DFT results

We ran AM05 on Ti2Al3Si [Pm] (remark: doubtful: it includes the strain energy of another functional's geometry) and found that its energy of mixing ΔE_mix (reference states: TiSi2 and TiAl2, both in space group Cmcm) is 23.32 meV/atom.